First-principles data

rhombohedral Si6C (R3m, #160), uniaxial [11-20] strain of -2.25% by PBEsol => near-Fermi-level density of states (DOS, window half-width ≈ 0.4 eV) 0.128 states/eV per atom, strain energy Es 3.520 meV atom⁻¹, uniaxial stress (tension positive) -3.002 GPa